Crystal & Symmetry & Method & Average volume per atom [A^3/atom] \\
\hline
gadolinium tin oxide Gd2SnO4 & P2_1/c, monoclinic & r2SCAN+rVV10 & 15.8 \\